r2SCAN (VASP, relaxed, force limit: 0.01) gives P for Si in plane 1 (site 6, with 4 Ti and 3 Si as neighbours) at a contact of amorphous Ti0.50Si0.50 on Si, wide sample 4 a dopant segregation energy referenced to the bulk of -0.82 eV, a change in electron Schottky barrier height of 0.005 eV and an excess volume introduced by the dopant of 0.801 Å³.
HSE06 + spin-orbit coupling gives sample 20 of the contact of amorphous Ti0.50Si0.50 on silicon with Si replaced by B at plane 4, site 2 (4 Si neighbours) a dopant segregation energy referenced to the bulk of -0.37 eV and a change in electron Schottky barrier height of 1.011 eV.
HSE06 + spin-orbit coupling gives the tin interstitial at site 1 (2 Ti and 8 Si neighbours) in an amorphous Ti0.33Si0.67 contact layer on silicon (sample 1) a dopant segregation energy referenced to the bulk of 1.30 eV and a change in electron Schottky barrier height of -0.07 eV.
HSE06 (our DFT code, unrelaxed) predicts that the Al_Ge substitutional defect with 1 Ti, 1 Ge and 3 Si nearest neighbors at site 4 in plane 3 of Si0.5Ge0.5/a-Ti0.33(Si,Ge)0.67 interface sample 4 has a dopant segregation energy referenced to the bulk of -0.72 eV and a change in electron Schottky barrier height of 0.650 eV.
HSE06 + spin-orbit coupling gives the B_Si point defect in layer 1 of Si0.5Ge0.5/a-Ti0.50(Si,Ge)0.50 interface sample 16 (site 3, coordination environment: 2 Ti, 1 Ge, 2 Si) a dopant segregation energy referenced to the bulk of -0.37 eV and a change in electron Schottky barrier height of 0.094 eV.
HSE06 (our DFT code, unrelaxed, spin orbit: False) predicts that silicon contacted by amorphous Ti0.50Si0.50 (wide sample 1) with Sb in place of Si at site 8 of plane 5 (4 neighboring Si atoms) has a dopant segregation energy referenced to the bulk of -0.28 eV and a change in electron Schottky barrier height of -0.490 eV.
r2SCAN (VASP, relaxed, k points: 4) predicts that sample 3 of the contact of amorphous Ni0.50Si0.50 on silicon with Si replaced by As at plane 2, site 1 (4 Si neighbours) has a dopant segregation energy referenced to the bulk of -0.9 eV, a change in electron Schottky barrier height of -0.549 eV and an excess volume introduced by the dopant of 1.46 Å³.
HSE06 + spin-orbit coupling predicts that sample 11 of the contact of amorphous Ti0.50Si0.50 on silicon with Si replaced by Al at plane 3, site 1 (4 Si neighbours) has a dopant segregation energy referenced to the bulk of -0.84 eV and a change in electron Schottky barrier height of 0.279 eV.
HSE06 + spin-orbit coupling predicts that Se substituting for Si in the film (site 6, 7 Ti and 2 Si neighbors) of the amorphous Ti0.50Si0.50/Si contact (wide sample 3) has a dopant segregation energy referenced to the bulk of -1.27 eV and a change in electron Schottky barrier height of 0.048 eV.
HSE06 + spin-orbit coupling predicts that sample 14 of the contact of amorphous Ti0.50Si0.50 on silicon with Si replaced by As at plane 5, site 4 (4 Si neighbours) has a dopant segregation energy referenced to the bulk of -0.32 eV and a change in electron Schottky barrier height of -0.702 eV.
r2SCAN (our DFT code, on VASP's structure, k points: 4, spin orbit: False) gives sample 1 of the contact of amorphous Hf0.50Si0.50 on silicon with Si replaced by B at plane 3, site 2 (4 Si neighbours) a dopant segregation energy referenced to the bulk of -0.58 eV and a change in electron Schottky barrier height of 0.560 eV.
r2SCAN (VASP, relaxed, force limit: 0.01) predicts that S substituting for Si in atomic plane 4 of the interface between amorphous Ti0.33(Si,Ge)0.67 and Si0.5Ge0.5 (site 1, coordinated by 1 Ge and 3 Si, sample 4) has a dopant segregation energy referenced to the bulk of -0.35 eV, a change in electron Schottky barrier height of -0.392 eV and an excess volume introduced by the dopant of 7.77 Å³.
HSE06 + spin-orbit coupling gives sample 11 of silicon contacted by amorphous Ti0.50Si0.50 with the Si atom at site 1 of plane 1 (adjacent to 3 Ti and 3 Si) replaced by Ga a dopant segregation energy referenced to the bulk of -1.22 eV and a change in electron Schottky barrier height of 0.025 eV.
r2SCAN (our DFT code, unrelaxed, k points: 4) predicts that the Ga_Si point defect in layer 2 of Si0.5Ge0.5/a-Ti0.50(Si,Ge)0.50 interface sample 2 (site 2, coordination environment: 1 Ti, 2 Ge, 2 Si) has a dopant segregation energy referenced to the bulk of -0.63 eV and a change in electron Schottky barrier height of 0.216 eV.
HSE06 + spin-orbit coupling predicts that Se for Si in plane 1 (site 2, with 2 Mo and 3 Si as neighbours) at a contact of amorphous Mo0.33Si0.67 on Si, sample 1 has a dopant segregation energy referenced to the bulk of -2.07 eV and a change in electron Schottky barrier height of 0.140 eV.
HSE06 (VASP, unrelaxed, k points: 2) gives P for Si in the film (site 2, with 1 Ti, 2 Ge and 2 Si as neighbours) at a contact of amorphous Ti0.50(Si,Ge)0.50 on Si0.5Ge0.5, sample 15 a dopant segregation energy referenced to the bulk of -0.6 eV and a change in electron Schottky barrier height of -0.239 eV.